First-principles data

Compound & Space group & System & Method & Remark & Result \\
\hline
GaN & - & cadmium–silicon defect pair (Cd(Ga)–Si(Ga)), charge 0, C1 symmetry, local vibrational mode: the highest of 10 found about its light atoms, mainly a stretch of N-Si & DFT-r2SCAN & the defect has a further local mode, which wasn't calculated & share of the mode's kinetic energy (on an N 1.73 Å from the defect's Si) 0.70; share of the mode's kinetic energy (on the defect's Si) 0.23; angle of the motion from the c axis (for the defect's Si) 68 degrees \\
4H-SiC & P63mc, hexagonal & carbon–oxygen defect pair (C(i)–O(i)), 4H polytype, charge -2, C1 symmetry, local vibrational mode: the 4th highest of 4 found about its light atoms, in a phonon gap & DFT-r2SCAN & - & share of the mode's kinetic energy (on a Si 1.74 Å from the defect's C) 0.03 \\